DFT results

MACE-MPA-0 (machine-learned potential) run on Mn2Fe2Ge2N (C2/m) finished: formation energy from the elements = -0.08 eV atom⁻¹
PBE+U run on CuPdFeF6 (P42nm) finished: formation energy from the elements = -1.93 eV atom⁻¹
PET-OMat-S (machine-learned potential) run on Pd9CoMn2 (P4/mmm, no. 123) finished: formation energy from the elements = -0.16 eV atom⁻¹
HSE06 run on InZnY (P6_3/mmc, no. 194) (remark: doubtful: it includes the strain energy of another functional's geometry) finished: formation energy from the elements = -0.55 eV atom⁻¹
RPA@r2SCAN run on Ni2YO6 (P-31m, no. 162) finished: formation energy from the elements = -1.48 eV atom⁻¹
PBEsol run on W2ZnLa2Ba2O12 (R-3, no. 148) finished: formation energy from the elements = -2.83 eV atom⁻¹
r2SCAN run on BiSr5PO2 (Cm, no. 8) (remark: doubtful: two programs disagree under PBEsol) finished: formation energy from the elements = -1.93 eV atom⁻¹
MACE-MPA-0 (machine-learned potential) run on TaNi7 (P-6m2) finished: formation energy from the elements = -0.13 eV atom⁻¹
PBEsol run on Ga2Co5Mn (I4/mmm, no. 139) finished: formation energy from the elements = -0.13 eV atom⁻¹
HSE06 run on ZnHg2CdTe4 (I-4, no. 82) finished: formation energy from the elements = -0.43 eV atom⁻¹
HSE06 run on Li2Ge2Se3 (C2/m, no. 12) finished: formation energy from the elements = -0.64 eV atom⁻¹
r2SCAN run on CsBrF6 (cesium hexafluorobromate) (R-3m, no. 166) finished: formation energy from the elements = -1.62 eV atom⁻¹
PBEsol run on NiMo7 (P2/m, no. 10) finished: formation energy from the elements = 0.07 eV atom⁻¹
BEEF-vdW run on Mn5VTa4 (P4/mmm, no. 123) (remark: doubtful: it includes the strain energy of another functional's geometry) finished: formation energy from the elements = -0.26 eV atom⁻¹
rev-vdW-DF2 run on ScSF (Pmmn, no. 59) finished: formation energy from the elements = -2.88 eV atom⁻¹
optB88-vdW run on PoSe2 (C2/m, no. 12) finished: formation energy from the elements = -0.06 eV atom⁻¹
PET-OMAD-S (machine-learned potential) run on Sn9C7 (P3m1) (remark: doubtful: it includes the strain energy of another functional's geometry) finished: formation energy from the elements = 1.00 eV atom⁻¹
vdW-DF-C09 run on GeF4 (germanium tetrafluoride) (C2/c, no. 15) (remark: doubtful: it includes the strain energy of another functional's geometry) finished: formation energy from the elements = -2.30 eV atom⁻¹
optB88-vdW run on BaAg2MnS4 (I222) (remark: doubtful: it includes the strain energy of another functional's geometry) finished: formation energy from the elements = -0.94 eV atom⁻¹
SevenNet-0 (machine-learned potential) run on PdNS2F6 (Cmmm) (remark: doubtful: it includes the strain energy of another functional's geometry) finished: formation energy from the elements = -0.86 eV atom⁻¹
vdW-DF-cx run on SnSr2Sb2 (Cmc2_1, no. 36) finished: formation energy from the elements = -0.86 eV atom⁻¹
RPA@r2SCAN run on InRhIrTi (I-4m2, no. 119) finished: formation energy from the elements = -0.69 eV atom⁻¹
r2SCAN run on RuFe2Al3 (P4/mmm) (remark: doubtful: it relaxed to a cell whose proportions differ from the given one's by over 8%) finished: formation energy from the elements = -0.37 eV atom⁻¹
PBEsol run on Mo4W2NbTa2 (C2/m, no. 12) finished: formation energy from the elements = -0.13 eV atom⁻¹